When Mg$_{2}$V$_{3}$O$_{8}$ in P6$_{3}$mc is calculated with r2SCAN+U, the volume is 10.5 Å^3/atom.